We ran r²SCAN+D3(BJ) on the (010) face of Sc4CN (space group C2/m) (9.7 Å thick film) and found that its surface energy γ is 2.21 J/m^2.

When Li16Au3Cu (space group I4/m) is calculated with r²SCAN, the heat of formation is -0.23 eV per atom.

We ran WC on the (100) face of ordered Ga0.8Al0.2Sb (space group I-4) (14.5 Å thick film) and found that its ionisation energy is 4.72 eV.

We ran HSE on a neutral N-on-P antisite in Al2Ga2N3P (space group R3m) (32-atom simulation cell) and found that its DOS near E_F (about ±0.4 eV) is 0.025 states/eV per atom.

When the (100) face of Ni8Pt2Fe (space group C2/m) (6.2 Å thick film) is calculated with r²SCAN, the DOS near E_F (about ±0.2 eV) is 0.764 states/eV per atom, the DOS spin polarization near E_F is -57.28 % and the maximum site-projected spin moment is 3.183 Bohr magnetons.

When CrWMoNbN2 (space group P4mm) is calculated with SevenNet-l3i5 (machine-learned potential), the V/N is 12.0 A^3/atom.

We ran AM05 on neutral interstitial C in RuCr8 (space group I4/mmm) (supercell of 27 atoms, under ruthenium-rich conditions) (remark: doubtful: it includes the strain energy of another functional's geometry) and found that its formation energy is 1.28 eV.

We ran TM on Ta5Ba2O9 (space group P4/mmm) and found that its DOS near E_F (about ±0.4 eV) is 0.153 states/eV per atom.

When Ru2Cr (space group Pnma) is calculated with rev-vdW-DF2, the DOS near E_F (about ±0.4 eV) is 0.904 states/eV per atom.

When the (010) face of ordered Cs0.4Li0.6Br (space group C2/m) (8.7 Å thick film) is calculated with HISS+SOC, the CBM depth below vacuum is 1.45 eV.

When BiScSb2S6 (space group Cm) is calculated with PET-MAD-S 1.6+D3(BJ) (machine-learned potential), the V/N is 23.3 A^3/atom.

When Al3PdSr (space group I4mm) is calculated with HSE, the computed E_gap is 0.00 eV.

When the (001) surface of BaPt4In6 (space group I-42m) (5.0 Å film) is calculated with GGA-PBEsol, the computed E_gap is 0.00 eV.

We ran GGA-PBEsol on a Sb-on-Sn substitution in SnPt6Zr (space group P4/mmm) (1 out of 4) and found that its ΔE_sub is 1.08 eV.

When VTi3Zr2C6 (space group P4/mmm) is calculated with GGA-PBEsol, the DOS near E_F (about ±0.4 eV) is 0.281 states/eV per atom.

We ran PBEsol+DMFT on Br substituting for I (site 3 of 3) in NbOI3 (space group C2) (16.7% Br) and found that its highest long-lived on-site d-electron moment in the paramagnetic (PM) phase is 0.056 Bohr magnetons and its maximum short-time (τ = 0) d-shell moment is 1.564 Bohr magnetons.

We ran r²SCAN on the (100) face of SnIn2Ag2 (space group P4/mbm) (8.2 Å thick film) and found that its computed E_gap is 0.00 eV.

When a Pt-on-Pd substitution (next to 1 Bi, 7 Pd and 3 Se) in BiPd4Se (space group C2/m) (1 out of 16) is calculated with r²SCAN, the DOS near E_F (about ±0.4 eV) is 0.476 states/eV per atom.

When the (110) face of Zn3Cu2Ni (space group P4/mmm) (7.5 Å thick film) is calculated with GGA-PBEsol, the work function Φ is 4.52 eV.

We ran r²SCAN on SrPuO4 (space group R-3m) (remark: doubtful: it includes the strain energy of another functional's geometry) and found that its heat of formation is -3.02 eV per atom.

When a neutral As-on-Ga antisite (site 2 of 7) in Ga7P2As4Sb (space group Cm) (42-atom simulation cell) is calculated with HSE, the computed largest eigenvalue gap in the neighborhood of the Fermi level is 0.437 eV and the computed energy gap between occupied and unoccupied states is 0.437 eV.

We ran r²SCAN+SOC on the (10-10) face of Cu2LaMg (space group P63/mmc) (4.0 Å thick film) (remark: doubtful) and found that its DOS near E_F (about ±0.2 eV) is 0.930 states/eV per atom.

When NbTaHf2O8 (space group Cmm2) is calculated with GGA-PBEsol, the min. optical phonon freq. at Γ (imag. as negative) is -94.89 cm-1.

We ran LAK on a two-dimensional structure of ordered W0.5Mo0.5O3 (space group Pm) (layer number N = 1) (remark: doubtful) and found that its CBM depth below vacuum is 7.58 eV.